{"formula": "isolated F adatom on the bare TaC(100) surface", "xc": "r2SCAN+rVV10", "nearest-neighbor Ta distance at the saddle point of the minimum-barrier hop [Å]": 2.32, "saddle-point height over the outermost atom of the clean surface, lowest-energy hopping path [Å]": 1.67, "Bader charge at the saddle point for the most favorable hop [e]": -0.77, "magnitude of the adatom's Hirshfeld spin moment at the transition state of the lowest-barrier hop [μ_B]": 0.00}
{"formula": "single adsorbed yttrium atom on bare (0001)-oriented theta-TaN terminated by its tantalum plane", "xc": "rev-vdW-DF2", "shortest distance to an Ta atom at the most stable adsorption site [Å]": 3.00, "had at the global-minimum site (zero at the clean surface's outermost atom) [Å]": 2.42, "Bader charge at the most stable site [e]": 1.03, "absolute value of the Hirshfeld-projected spin moment on the adatom, most stable site [μ_B]": 0.00}